Simulation summary

1. α-cristobalite SiO2(101) surface with 4.9 single silanols/nm², etch step (*O)2HfF2 + HF(g) + H2O(g) → (*O)HfF3 + *OH + H2O(g) (HF breaking the Hf-O back bond, with H2O as the proton's relay; once the site has reacted with 1 HF; Hf in place of the reacting Si atom; the site also has a dative bond to *OH), 1.63 nm² cell: HSE06-D3(BJ)//r2SCAN+rVV10 (remark: r2SCAN+rVV10 missed its lab check on barriers; a lower path may exist; the saddle may be that of another motion) activation barrier (from an intermediate) 0.58 eV, transition-state energy (relative to the separated reactants) -0.94 eV, reverse barrier (from an intermediate) 0.24 eV, overall barrier (largest rise from any state to a later one, desorption included) 1.07 eV